formula & symmetry & case & theory & remark & result & experimental value \\
\hline
Sc5Te3 & P63/mcm & - & HSE06 & - & elastic stiffness coefficient c33 157.4 GPa; elastic stiffness coefficient c44 26.33 GPa; polycrystalline Poisson's ratio ν (Hill average) 0.304 & - \\
YPtCuGa2 & P4/nmm & - & r²SCAN & - & cell parameter a 4.136 Å; cell parameter along the c axis 10.38 Å & - \\
Ba2AuSb & P4/mmm & - & SevenNet-0 (machine-learned potential) & - & VRH shear modulus G 8.41 GPa; aggregate Young's modulus Y (VRH) 22.88 GPa; elastic stiffness coefficient c11 37.82 GPa; elastic stiffness coefficient c12 19.89 GPa; elastic stiffness coefficient c13 22.41 GPa; elastic stiffness coefficient c33 42.42 GPa & - \\
HfCo4Ge6 & I-42m & Zn_Ge defect (site 1 of 2), substituted fraction x = 1/18 & PBEsol & - & electronic density of states near the Fermi level (within about 0.4 eV) 0.506 states/eV per atom & - \\
Zr2Ta4Mo2Si3Ge & C2 & - & PET-OMAD-S (machine-learned potential) & - & cell volume per atom 16.3 Å^3/atom & - \\
Pd6Cu2Ge(10-10) & P-62m & 6.3 Å thick film & r2SCAN+D3(BJ)+SOC & - & electronic density of states near the Fermi level (within about 0.2 eV) 0.482 states/eV per atom & - \\
Ag7Cu3 & P4/mmm & (110) surface, 4.0 Å film & PBEsol & - & vacuum work function 4.59 eV & - \\
CaTiF6(001) & Fm-3m & 16.5 Å thick film & HSE06 & - & EA 4.07 eV & - \\
MgIn2Se4 & P-42m & neutral Vac_Mg defect, 28-atom supercell & TASK & - & M_tot per cell 2 μ_B; largest single-site spin moment (m_max) 0.333 μ_B & - \\
TbB12(001) & Fm-3m & 7.4 Å thick film & HISS & doubtful & vacuum work function 5.29 eV & TbB12 (phase not stated): work function 4.5 eV (compact sample, effective value at 1900 K, thermionic emission) \\
NiAs-type SnCu & P63/mmc & - & mBEEF & - & electronic density of states near the Fermi level (within about 0.4 eV) 0.305 states/eV per atom & - \\
Al2Si2O7(010) & P2_1/c & 9.3 Å thick film & rigid-ion Morse (force field) & - & surface energy 1.70 J m-2 & - \\
La2AgGa10 & C2/m & In_Ga defect (site 1 of 4), substituted fraction x = 1/40 & HSE06 & - & substitution energy 0.31 eV & - \\
PdNi5(10-10) & P-62m & 7.5 Å thick film & r²SCAN & - & net magnetization 0.71 Bohr magnetons per atom & - \\
V5Sb4(110) & I4/m & 20.7 Å thick film & r²SCAN & - & vacuum work function 4.41 eV & - \\
Pb3SrO4 & Cmmm & - & HSE06 & - & VRH shear modulus G 44.90 GPa; aggregate Young's modulus Y (VRH) 116.6 GPa; polycrystalline Poisson's ratio ν (Hill average) 0.298; longitudinal sound speed in the polycrystalline material 4.137 km s⁻¹; shear sound speed (polycrystalline) 2.217 km s⁻¹; Debye temperature from elastic constants 283.6 K & - \\
Na2CoF2Cl2 & C2/m & Se_Cl defect, substituted fraction x = 1/8 & HSE06 & doubtful: it includes the strain energy of another functional's geometry & substitution energy 3.42 eV & - \\
Al6PAs5 & C222 & - & r2SCAN+D3(BJ) & - & calculated width of the largest electronic gap close to EF 1.736 eV; calculated E_gap (HOMO-LUMO) 1.736 eV & - \\
TaCoTe2 & P2_1/c & - & vdW-DF3-opt1 & - & electronic density of states near the Fermi level (within about 0.4 eV) 0.710 states/eV per atom & - \\
ordered Rb0.8K0.2F(001) & I4/m & 11.1 Å thick film & rev-vdW-DF2 & - & ionization energy 5.85 eV & - \\
Ge5Si7 & Pmm2 & - & r²SCAN & doubtful & static εr 12.9 & - \\
HfSbTe4 & C2/m & 2D sheet, 1 monolayer & rVV10 & - & ΔHf -0.24 eV/atom & - \\
MoPd8(110) & I4/mmm & 5.8 Å thick film & r²SCAN & - & calculated E_gap 0.00 eV & - \\
Mg3HfCo8 & P3m1 & Ir_Co defect (site 2 of 4), substituted fraction x = 1/24 & PBEsol+DMFT & - & largest lasting magnetic moment of any d shell in the paramagnetic regime 0.466 μ_B; largest instantaneous d-shell moment m_inst 1.480 μ_B & - \\